Simulation summary

With r²SCAN, we obtain for a (10$\bar{1}$2)-oriented surface of Mg$_{2}$AsI$_{3}$Br$_{4}$ [P$\bar{3}$, #147] a surface energy of 0.1 J m⁻².
Calculations on a (101)-oriented surface of Th$_{2}$Te$_{3}$ [Pnma, #62] with r2SCAN+rVV10 yield a surface energy of 0.6 J m⁻².
Calculations on a (100)-oriented surface of Ba$_{4}$ZnGaN$_{4}$ [Cmmm, #65] with r2SCAN+rVV10 yield a surface energy of 0.5 J m⁻².
With r2SCAN+rVV10, we obtain for a (110)-oriented surface of CdIn$_{2}$SnP$_{4}$ [I$\bar{4}$, #82] (remark: may be polar) a surface energy of 0.9 J m⁻².
With r²SCAN, we obtain for a (100)-oriented surface of Y$_{2}$ScAlN [P4/mmm, #123] a surface energy of 1.2 J m⁻².
With r²SCAN, we obtain for a (100)-oriented surface of LaB$_{2}$N$_{3}$ [P2$_{1}$, #4] a surface energy of 1.0 J m⁻².
With r²SCAN, we obtain for a (100)-oriented surface of TaNbFeOsSb$_{2}$ [Pmm2, #25] (no spin) a surface energy of 2.3 J m⁻².
Calculations on the (32-51) surface of Fe3Co2Ir3 [R-3m] with r²SCAN yield a surface energy of 2.6 J m⁻².
With r²SCAN, we obtain for a (11$\bar{2}$0)-oriented surface of cadmium metatitanate (CdTiO$_{3}$) [R3c, #161] a surface energy of 1.2 J m⁻².
With r²SCAN, we obtain for a (101)-oriented surface of TiAl$_{4}$ [I4/m, #87] a surface energy of 1.4 J m⁻².
With r²SCAN, we obtain for a (20$\bar{2}$1)-oriented surface of GaGeCN [P3m1, #156] (remark: may be polar) a surface energy of 2.1 J m⁻².
Calculations on a (001)-oriented surface of BaW$_{6}$Br$_{3}$Cl$_{11}$ [P2$_{1}$, #4] with r²SCAN yield a surface energy of 0.1 J m⁻².
With r²SCAN, we obtain for a (10$\bar{1}$3)-oriented surface of CaInSn [P6$_{3}$mc, #186] a surface energy of 0.5 J m⁻².
Calculations on the (101) surface of Rb2SnTe4 [P21/m] with r2SCAN+rVV10 yield a surface energy of 0.2 J m⁻².
With r²SCAN, we obtain for a (0001)-oriented surface of CsHg$_{2}$AlTe$_{4}$ [P3$_{1}$21, #152] a surface energy of 0.1 J m⁻².
With r²SCAN, we obtain for the (100) surface of Sm2Au9Al3 [C2/c] a surface energy of 1.0 J m⁻².
With r²SCAN, we obtain for a (001)-oriented surface of CsCo$_{2}$P$_{2}$ [I4/mmm, #139] a surface energy of 0.3 J m⁻².
With r²SCAN, we obtain for a (10$\bar{1}$1)-oriented surface of Sc$_{2}$B$_{2}$Se [P$\bar{6}$m2, #187] a surface energy of 1.4 J m⁻².
With r²SCAN, we obtain for the (10-1) surface of Zr8Re [C2/m] a surface energy of 1.6 J m⁻².
With r2SCAN+rVV10, we obtain for a (100)-oriented surface of Pt$_{4}$Zn$_{3}$Ga [Pmmm, #47] a surface energy of 1.7 J m⁻².
With r²SCAN, we obtain for a (11$\bar{2}$6)-oriented surface of V$_{3}$ON [R$\bar{3}$, #148] a surface energy of 1.8 J m⁻².
With r2SCAN+rVV10, we obtain for a (10$\bar{2}$)-oriented surface of diselenium pentoxide (Se$_{2}$O$_{5}$) [P2$_{1}$/c, #14] a surface energy of 0.2 J m⁻².
With r2SCAN+rVV10, we obtain for a (101)-oriented surface of K$_{2}$PrSbS$_{4}$ [P2$_{1}$, #4] a surface energy of 0.3 J m⁻².
With r²SCAN, we obtain for the (2-1-12) surface of La2WO6 [P31c] (remark: perhaps lowered by a distortion) a surface energy of 1.0 J m⁻².
Calculations on a (0001)-oriented surface of Zr$_{7}$N$_{6}$Cl$_{2}$ [P$\bar{3}$m1, #164] with r²SCAN yield a surface energy of 0.0 J m⁻².
Calculations on the (1 0 0) facet of BeHgTe₂ [I4̄2d, #122] with r2SCAN+rVV10 yield a surface energy of 0.5 J m⁻².
Calculations on a (201)-oriented surface of CaGa$_{4}$O$_{7}$ [C2/c, #15] with r²SCAN yield a surface energy of 1.2 J m⁻².
With r²SCAN, we obtain for a (11$\bar{2}$8)-oriented surface of ScWC$_{2}$ [P6$_{3}$/mmc, #194] a surface energy of 2.2 J m⁻².
With GGA-PBEsol, we obtain for a (001)-oriented surface of Ca$_{5}$Sm$_{2}$Rh [Cmcm, #63] a surface energy of 0.6 J m⁻².
Calculations on a (21$\bar{3}$0)-oriented surface of Ta$_{4}$CN$_{3}$ [P$\bar{6}$m2, #187] with r²SCAN yield a surface energy of 3.0 J m⁻².
With DFT-LDA, we obtain for a (103)-oriented surface of Pd$_{7}$Zn$_{3}$ [P4/mmm, #123] a surface energy of 2.0 J m⁻².
Calculations on a (001)-oriented surface of MnPdPt$_{2}$O$_{6}$ [Cmmm, #65] with r2SCAN+U yield a surface energy of 1.7 J m⁻².